Calculated properties

We ran PET-OMATPES, in a cluster expansion on structures that the potential relaxed and DFT didn't on Cu5FeRh6O13 (#187) (pair: Fe Rh) and found that its ordering energy ΔE_ord (CE trained on ML potential energies) is 21 meV per atom.